crystal & system & method & remark & core-level O 1s binding-energy shift (relative to its element's mean in the defect-free film) [eV] \\
\hline
amorphous InGaZnO4 (a-InGaZnO4) & O atom (neighbours Ga at 1.81 Å (which has 4 O), In at 2.06 Å (4 O), In at 2.15 Å (6 O); 3.75 Å from the defect) at interstitial H (charge -1; as H on metal; nearest metals In at 1.9 Å, In at 2.2 Å, Ga at 2.6 Å, Ga at 2.6 Å and Zn at 2.8 Å) & HSE06 ΔSCF on r²SCAN geometries & not checked against measurements; a learned potential made the glass; usually not the lowest form at this charge; without the cell's charged background, about 0.2 eV higher per unit of positive charge & -0.25 \\